Simulation summary

YScMg6 intermetallic [P-6m2, no. 187] was studied in r²SCAN, where its nearest neighbours (Mg–Mg) equals 3.17 Å, its nearest neighbours (Sc–Mg) equals 3.19 Å and its nearest neighbours (Y–Mg) equals 3.22 Å.